Within r²SCAN, the (210) surface plane of InLu2Si2 [P4/mbm] is found to have a surface energy of 1.0 J/m². The (110) surface of L10 PdZn [P4/mmm] was studied in r²SCAN, where its surface energy equals 1.5 J/m². Within r²SCAN, the (311) surface plane of InPt4Sm [F-43m] is found to have a surface energy of 1.4 J/m². The (0001) surface of Zr8Ge2C7 [P-3m1] was studied in r²SCAN, where its surface energy equals 0.9 J/m². The (001) surface plane of Ca2O4Ti [Pbca] was studied in r²SCAN, where its surface energy equals 1.0 J/m². Within r²SCAN, the (101) surface plane of BrN47W24 [P1] is found to have a surface energy of 1.2 J/m². Within r²SCAN, the (11-20) surface of LuAgS2 [P3m1] is found to have a surface energy of 0.7 J/m². The (010) surface plane of CuInS3Zr [Cmcm] was studied in r²SCAN+rVV10, where its surface energy equals 0.3 J/m². Within r²SCAN, the (10-14) surface plane of CTa3 [R-3m] is found to have a surface energy of 2.6 J/m². The (10-11) surface plane of Bi3OTe3 [P63/m] was studied in r²SCAN+rVV10, where its surface energy equals 0.3 J/m². Within r²SCAN, the (112) surface plane of PrSi2 [I41/amd] is found to have a surface energy of 0.7 J/m². The (11-21) surface plane of Ga2O7Sc2Zn [P63mc] was studied in r²SCAN, where its surface energy equals 1.4 J/m². Within GGA-PBEsol, the (001) surface plane of AlGeLaO6Sr [P4mm] (remark: may be polar) is found to have a surface energy of 1.4 J/m². The (001) surface plane of FK3Se [Pnma] was studied in r²SCAN, where its surface energy equals 0.3 J/m². Within r²SCAN, the (110) surface plane of orthorhombic Cu2GeMnSe4 is found to have a surface energy of 0.3 J/m². Within r²SCAN+rVV10, the (10-14) surface plane of CaSrTe2 [R-3m] is found to have a surface energy of 0.4 J/m². Within r²SCAN, the (001) surface plane of Al6NiO12Ti [P-1] is found to have a surface energy of 1.7 J/m². The (10-10) surface of Ta3SiC2 [P63/mmc] was studied in r²SCAN, where its surface energy equals 1.7 J/m². The (11-1) surface plane of GaGe5Ta3 [C2] was studied in r²SCAN, where its surface energy equals 1.6 J/m². Within r²SCAN, the (001) surface plane of GeOs5Ti4 [P21/m] is found to have a surface energy of 2.9 J/m². Within r²SCAN, the (201) surface plane of Be8Ge7P16Pb [P-4] (remark: may be polar) is found to have a surface energy of 1.2 J/m². Within r²SCAN+rVV10, the (10-13) surface of Rb2Na [P63/mmc] is found to have a surface energy of 0.1 J/m². Within r²SCAN+rVV10, the (001) surface of Co2ZnGa4Ge [Cmm2] (no spin) is found to have a surface energy of 1.3 J/m². The (012) surface of Hg2Zn2Se3S [C2] was studied in r²SCAN, where its surface energy equals 0.3 J/m². Within r²SCAN, the (001) surface plane of DyLaO3 [Pnma] is found to have a surface energy of 1.2 J/m². Within r²SCAN, the (130) surface of MnNi3Al4 [Cmmm] is found to have a surface energy of 1.8 J/m². Within r²SCAN, the (100) surface of BaPbO2 [P21/c] is found to have a surface energy of 0.1 J/m². Within r²SCAN+rVV10, the (302) surface plane of Ba3Ge2Se2 [Amm2] is found to have a surface energy of 0.4 J/m². Within r²SCAN, the (01-18) surface of LiZrTiTaC2S2 [R3m] is found to have a surface energy of 0.9 J/m². Within r²SCAN+rVV10, the (132) surface plane of Ce3GdMnRb7S12 [C2] (remark: may be polar) is found to have a surface energy of 0.5 J/m². The (100) surface plane of As4Hf5 [I4/m] was studied in r²SCAN, where its surface energy equals 0.9 J/m². The (10-14) surface of SnGeSe2 [R3m] was studied in r²SCAN+rVV10, where its surface energy equals 0.3 J/m².